Simulation summary

We ran r2SCAN ΔSCF on r2SCAN+rVV10 geometries on a surface O atom (bonded to H and Al, and to Zr of the adsorbate; 0.5 Å below the adsorbate-free surface's top heavy atom) beside reacted Zr(NEtMe)4 (turned into C12H33N4Zr (with H from the slab, on O)) on amorphous Al2O3 with 7.2 OH per nm² (coverage 0.45 per nm²) (remark: its lab check passed, but had no case like this; one small patch, and a learned potential made the glass; the surface is metastable, as it has a lower form; other products may be lower) and found that its O 1s binding energy (referenced to the vacuum level of the adsorbate-free surface, calibrated to one measured line) is 536.92 eV, its O 1s core-level shift with respect to the substrate line is 0.89 eV, its initial-state term of ΔE_B(O 1s) relative to the substrate line is 0.64 eV and its final-state contribution to the O 1s core-level shift relative to the substrate peak is 0.25 eV.
When a surface O atom (bonded to Si, and to Zr of the adsorbate; 0.2 Å below the adsorbate-free surface's top heavy atom) beside the adsorbed product of the step O-Zr(C5H5)(NMe2)2* + O3 → O-Zr(NMe2)2(C5H5O3)* (earlier: ZrCp(NMe2)3 binds at O-H and loses NMe2 as HNMe2) on (101) surface of α-cristobalite SiO2 with a single-silanol density of 4.9 nm⁻² (coverage 0.61 per nm²) is calculated with PBEsol ΔSCF on r2SCAN+rVV10 geometries (remark: its lab check passed, but had no case like this; the product may have lower forms), the O 1s binding energy (referenced to the vacuum level of the adsorbate-free surface, calibrated to one measured line) is 536.39 eV and the O 1s core-level shift with respect to the substrate line is -1.55 eV.
When a surface O atom (bonded to H and Ti, and to Mo of the adsorbate; donating an H bond to O; 0.1 Å above the adsorbate-free surface's top heavy atom) beside intact adsorbed MoOCl4 on hydroxylated anatase TiO2(001), with 4.7 terminal OH per nm² (coverage 0.78 per nm²) is calculated with HSE06 ΔSCF on r2SCAN+rVV10 geometries (remark: its lab check passed, but had no case like this; the real surface's full reconstruction is left out), the O 1s binding energy (referenced to the vacuum level of the adsorbate-free surface, calibrated to one measured line) is 536.60 eV and the O 1s core-level shift with respect to the substrate line is 0.84 eV.
We ran PBEsol ΔSCF on r2SCAN+rVV10 geometries on an O atom (in C3H7O; bonded to C, and to Zr of the surface) of reacted Ti(OiPr)4 (split into C9H21O3Ti (on O and Zr) and C3H7O (on Zr)) on bare monoclinic ZrO2(-111) (coverage 0.56 per nm²) (remark: its lab check passed, but had no case like this; other products may be lower) and found that its O 1s binding energy (referenced to the vacuum level of the adsorbate-free surface, calibrated to one measured line) is 535.41 eV and its O 1s core-level shift with respect to the substrate line is 0.07 eV.
We ran HSE06 ΔSCF on r2SCAN+rVV10 geometries on an O atom (bonded to C; one of 5 alike) of intact adsorbed dicobalt hexacarbonyl tert-butylacetylene on fluorinated monoclinic HfO2(-111) with a surface F density of 18.3 × 10¹⁴ cm⁻² (coverage 0.76 per nm²) (remark: its lab check passed, but had no case like this; the surface is metastable, as it has a lower form; a bond of the surface opens; less sure, as electrons probably drifted into a level that the hole pulls down) and found that its O 1s binding energy (referenced to the vacuum level of the adsorbate-free surface, calibrated to one measured line) is 539.46 eV and its O 1s core-level shift with respect to the substrate line is 1.52 eV.
When a surface O atom (bonded to 3 Mg, and to B of the adsorbate; 0.3 Å above the adsorbate-free surface's top heavy atom) beside intact adsorbed BCl3 on hydroxyl-terminated MgO(111) with 13.1 bridging OH groups per square nanometer (coverage 1.09 per nm²) is calculated with r2SCAN ΔSCF on r2SCAN+rVV10 geometries (remark: its lab check passed, but had no case like this; a bond of the surface opens), the O 1s binding energy (referenced to the vacuum level of the adsorbate-free surface, calibrated to one measured line) is 533.61 eV, the O 1s core-level shift with respect to the substrate line is 1.38 eV, the initial-state term of ΔE_B(O 1s) relative to the substrate line is 1.20 eV and the final-state contribution to the O 1s core-level shift relative to the substrate peak is 0.18 eV.
We ran HSE06 ΔSCF on r2SCAN+rVV10 geometries on a surface O atom (bonded to H and Zn, and to In of the adsorbate; donating an H bond to O; 0.5 Å above the adsorbate-free surface's top heavy atom) beside the adsorbed product of the step O-H* + InEt3 → O-InEt2* + C2H6 on (0001) face of wurtzite-structure ZnO after hydroxylation, carrying 5.6 OH bridges per nm² (coverage 0.92 per nm²) (remark: its lab check passed, but had no case like this; the slab has an unscreened polarization field; the slab's own field lowers the top's lines by roughly 0.2 eV against the substrate's; the product may have lower forms) and found that its O 1s binding energy (referenced to the vacuum level of the adsorbate-free surface, calibrated to one measured line) is 534.05 eV and its O 1s core-level shift with respect to the substrate line is 0.93 eV.
When a surface O atom (bonded to 3 In, and to Si of the adsorbate; 0.2 Å above the adsorbate-free surface's top heavy atom) beside reacted SiF4 (split into F3Si (on O) and F (on In)) on pristine bixbyite-type In2O3(111) (coverage 0.56 per nm²) is calculated with HSE06 ΔSCF on r2SCAN+rVV10 geometries (remark: its lab check passed, but had no case like this; other products may be lower), the O 1s binding energy (referenced to the vacuum level of the adsorbate-free surface, calibrated to one measured line) is 536.75 eV and the O 1s core-level shift with respect to the substrate line is 1.85 eV.
We ran PBEsol ΔSCF on r2SCAN+rVV10 geometries on a surface O atom (bonded to Ga and In, and to Sn of the adsorbate; 1.2 Å below the adsorbate-free surface's top heavy atom) beside the adsorbed product of the step O-SnMe3* + H2O → O-SnMe2(OH)* + CH4 (earlier: SnMe4 binds at O-H and loses Me as CH4) on a-InGaZnO4 (6.9 OH/nm²) (coverage 0.86 per nm²) (remark: its lab check passed, but had no case like this; one small patch, and a learned potential made the glass; the surface is metastable, as it has a lower form; the product may have lower forms) and found that its O 1s binding energy (referenced to the vacuum level of the adsorbate-free surface, calibrated to one measured line) is 535.89 eV and its O 1s core-level shift with respect to the substrate line is 1.24 eV.
When an O atom (bonded to C and Si, and to Si of the surface) of intact adsorbed Si(OEt)4 on clean (010) face of orthorhombic NiSi (Pnma, shortest axis b) (coverage 0.44 per nm²) is calculated with RPBE ΔSCF on r2SCAN+rVV10 geometries (remark: its lab check passed, but had no case like this; the thin slab distorts; the surface is metastable, as it has a lower form), the O 1s core-level binding energy (CLBE, Fermi-level reference, aligned to one measured peak) is 533.89 eV.
We ran HSE06 ΔSCF on r2SCAN+rVV10 geometries on a surface O atom (bonded to Si; accepting an H bond from N; 0.1 Å above the adsorbate-free surface's top heavy atom) beside reacted Sn(NMe2)4 (turned into C8H26N4Sn (with H2 from the slab, on Ge)) on Si0.5Ge0.5(100) with all dimers as OH–Si–Ge–H, alternating in orientation along the row (coverage 0.82 per nm²) (remark: its lab check passed, but had no case like this; one random arrangement of the alloy; other products may be lower) and found that its O 1s binding energy (referenced to the vacuum level of the adsorbate-free surface, calibrated to one measured line) is 533.05 eV.
When an O atom (bonded to Ru, and to As and Ga of the surface) of intact adsorbed RuO4 on bare GaAs (110) substrate (coverage 0.74 per nm²) is calculated with HSE06 ΔSCF on r2SCAN+rVV10 geometries (remark: its lab check passed, but had no case like this; partly dissociated, with a bond stretched by over 18%; a bond of the surface opens; less sure, as electrons probably drifted into a level that the hole pulls down), the O 1s binding energy (referenced to the vacuum level of the adsorbate-free surface, calibrated to one measured line) is 535.81 eV.
We ran PBEsol ΔSCF on r2SCAN+rVV10 geometries on an O atom (in CO; bonded to C; one of 2 alike) of the adsorbed product of the step Co(C5H5)(CO)* → Co(C5H5)* + CO* (earlier: CoCp(CO)2 dissociates at its bond to CO) on clean Cu(111) (coverage 1.14 per nm²) (remark: its lab check passed, but had no case like this; may be in another magnetic state; the product may have lower forms) and found that its O 1s core-level binding energy (CLBE, Fermi-level reference, aligned to one measured peak) is 531.44 eV.
When an O atom (bonded to C and Hf; accepting an H bond from N; one of 4 alike) of intact adsorbed Hf(OMe)4 on amorphous Si2N2O with surface densities of 1.7 NH2, 3.4 OH and 3.4 NH per nm² (coverage 0.85 per nm²) is calculated with PBEsol ΔSCF on r2SCAN+rVV10 geometries (remark: its lab check passed, but had no case like this; one small patch, and a learned potential made the glass; the surface is metastable, as it has a lower form), the O 1s binding energy (referenced to the vacuum level of the adsorbate-free surface, calibrated to one measured line) is 536.34 eV and the O 1s core-level shift with respect to the substrate line is -0.01 eV.
We ran PBEsol ΔSCF on r2SCAN+rVV10 geometries on an O atom (in CH3O; bonded to C, and to C of the surface) of reacted MeOH (split into CH3O (on C) and H (on C)) on bare diamond(100), with symmetric dimers (2×1) (coverage 0.99 per nm²) (remark: other products may be lower) and found that its O 1s binding energy (referenced to the vacuum level of the adsorbate-free surface, calibrated to one measured line) is 538.20 eV.
We ran r2SCAN ΔSCF on r2SCAN+rVV10 geometries on an O atom (in CO; bonded to C; O-C 1.21 Å) of the adsorbed product of the step Co(C5H5)(CO)* → Co(C5H5)* + CO* (earlier: CoCp(CO)2 dissociates at its bond to CO) on clean Al(111) (coverage 0.91 per nm²) (remark: its lab check passed, but had no case like this; the product may have lower forms) and found that its O 1s core-level binding energy (CLBE, Fermi-level reference, aligned to one measured peak) is 530.17 eV.
When a surface O atom (bonded to 3 Cu, and to Al of the adsorbate; 0.4 Å below the adsorbate-free surface's top heavy atom) beside reacted AlMe3 (split into CH3Al (on O), CH3 (on O) and CH3CuO (with CuO from the slab, with no bond to the surface)) on bare Cu2O (111) substrate (coverage 0.81 per nm²) is calculated with r2SCAN ΔSCF on r2SCAN+rVV10 geometries (remark: its lab check passed, but had no case like this; another termination may be more stable; the surface is metastable, as it has a lower form; includes a rearrangement of the slab; other products may be lower), the O 1s binding energy (referenced to the vacuum level of the adsorbate-free surface, calibrated to one measured line) is 535.73 eV, the O 1s core-level shift with respect to the substrate line is 0.00 eV, the initial-state term of ΔE_B(O 1s) relative to the substrate line is -0.44 eV and the final-state contribution to the O 1s core-level shift relative to the substrate peak is 0.44 eV.
We ran RPBE ΔSCF on r2SCAN+rVV10 geometries on an O atom (bonded to H and C; donating an H bond to O) of intact adsorbed EtCOOH on (111) surface of iridium with 25% of its fcc hollows occupied by oxygen in a 2×2 superstructure (coverage 0.98 per nm²) (remark: its lab check passed, but had no case like this; at best metastable, as a reacted form is lower) and found that its O 1s core-level binding energy (CLBE, Fermi-level reference, aligned to one measured peak) is 533.12 eV.
When an O atom (bonded to C and Si) of intact adsorbed Si(OEt)4 on bare TiN (100) substrate (coverage 0.86 per nm²) is calculated with PBEsol ΔSCF on r2SCAN+rVV10 geometries (remark: its lab check passed, but had no case like this; the hole is probably overscreened in this small cell), the O 1s core-level binding energy (CLBE, Fermi-level reference, aligned to one measured peak) is 533.07 eV.
When a surface O atom (bonded to 2 Ga, and to Ga of the adsorbate; 1.8 Å below the adsorbate-free surface's top heavy atom) beside the adsorbed product of the step O-GaMe2* + O3 → O-GaMe(OOOMe)* (earlier: GaMe3 binds at O-H and loses Me as CH4) on hydroxylated β-Ga2O3(010), with 5.8 terminal OH and 5.8 bridging OH per nm² (coverage 0.73 per nm²) is calculated with PBEsol ΔSCF on r2SCAN+rVV10 geometries (remark: its lab check passed, but had no case like this; the product may have lower forms), the O 1s binding energy (referenced to the vacuum level of the adsorbate-free surface, calibrated to one measured line) is 536.21 eV and the O 1s core-level shift with respect to the substrate line is 0.44 eV.